Calculated properties

Mo(CO)6 adsorbed on a full inhibitor layer of isopropanol (bound by iPrOH → C3H7O* + ½ H2; 3.9 per nm²) on clean (110) facet of Mo (1.54 nm² cell, gas at 10 Pa) was studied in transition-state theory on optB88-vdW//r²SCAN+rVV10 (remark: not checked against measurements; with estimated vibrations), where its log₁₀ of the equilibrium fractional surface coverage of the undissociated molecule at 250 °C, reactions excluded equals -8.5.
Within LAK on r²SCAN geometries, an O atom (bonded to 1 Ga and 2 Zn; to 2 Ga and 2 Zn without the defect; 3.02 Å from the defect) at an O vacancy holding two H (charge 0; as two H on metals; the missing O was bonded to 2 Ga and 1 Zn; nearest metals Ga at 1.8 Å, Zn at 2.0 Å, Zn at 2.5 Å, Zn at 2.6 Å and Zn at 3.5 Å) in non-crystalline Ga-Zn oxide of metal composition Ga:Zn = 1:2 (remark: such values missed their lab check; a learned potential made the glass; includes a lasting rearrangement of the glass) is found to have a nuclear quadrupole coupling constant C_Q of ¹⁷O of 2.84 MHz.
A C atom (bonded to 3 H and Al; one of 2 alike) of intact adsorbed AlMe2Cl on bare a-Al2O3 (coverage 0.90 per nm²) was studied in HSE06 ΔSCF on r²SCAN+rVV10 geometries (remark: its lab check passed, but had no case like this; one small patch, and a learned potential made the glass; at best metastable, as a reacted form is lower), where its C 1s binding energy (referenced to the vacuum level of the adsorbate-free surface, calibrated to one measured line) equals 288.90 eV.
An O atom (bonded to 3 In and 1 Ga; 3.39 Å from the defect) at an O vacancy holding two H (charge +2; as one H on metal and a hydroxyl; the missing O was bonded to 3 In and 1 Zn; nearest metals In at 2.1 Å, In at 2.1 Å, In at 2.6 Å, Zn at 2.7 Å and In at 3.6 Å) in amorphous oxide with a metal composition of In:Ga:Zn = 5:1:3 was studied in LAK on r²SCAN geometries (remark: such values missed their lab check; a learned potential made the glass; includes a lasting rearrangement of the glass), where its nuclear quadrupole coupling constant C_Q of ¹⁷O equals 2.83 MHz.
the elementary step cyclo[CCCHCHCH]* ⟶ CHCHCHCC* on the Si-terminated (10-12) facet of NbSi2 was studied in rev-vdW-DF2, where its dTS(C–C) of the breaking bond equals 2.32 Å, its transition-state imaginary-mode wavenumber with immobile slab atoms, sign dropped equals 328 cm^-1, its Bader charge on the adsorbate in the transition state (net) equals -2.58 e and its ΔZPE‡ (forward) equals -0.12 eV.
The reaction P-O + H2O → P-OH + H-O of one molecule with one P-O bond in Si28B6P4O75 glass (a borophosphosilicate with Si, B and P in the atomic proportions 14:3:2) (at one 1.58 Å bond picked for a low transition state, with the attacked P bonded to 4 O, and the leaving O to 1 P and 1 Si at an angle of 131° to the bond) was studied in PBE0-D3(BJ) on r²SCAN+rVV10 geometries (remark: the same calculation in r2SCAN+rVV10 missed its lab check on reaction energies; the glass is a bond-switching model), where its overall reaction energy from the free gas molecule and guest-free glass to the product (negative if downhill) equals -0.58 eV.
Within ωB97M-V/SMD//B3LYP-D4, the combined attack of H3PO4 and H3O⁺ on a Si(OSiH3)(OH)2-OSiH3 cluster representing SiO2 with Si–O bond rupture in aqueous medium (3 further explicit waters, etchant at 1 mol/L, its parts already together, associative path) (remark: this method missed its lab check) is found to have a maximum Gibbs energy rise from the reactants or any minimum to a later transition state at 25 °C of 65.1 kJ/mol and a log10(k_Eyring/s⁻¹) per bond at 25 °C with 1 mol/L pre-associated etchant of 1.4.
a free-standing (011) film of 6 cation layers cut from polar orthorhombic (Pca21) Hf0.5Zr0.5O2 (polar axis c, Hf and Zr in alternate planes, with 3 H2O taken up on each face and 1 × (H⁺ taken off on the positive face and H⁺ added on the negative face) per 37 Å² cell) was studied in r²SCAN+rVV10 (remark: not checked against measurements), where its Δd_1,2/d_bulk (cation layers counted from the positive-polarization face) equals -6.1 %, its Δd_2,3/d_bulk (cation layers counted from the positive-polarization face) equals 3.1 %, its Δd_3,4/d_bulk (cation layers counted from the positive-polarization face) equals -1.3 %, its Δd_4,5/d_bulk (cation layers counted from the positive-polarization face) equals 1.9 % and its Δd_5,6/d_bulk (cation layers counted from the positive-polarization face) equals -4.9 %.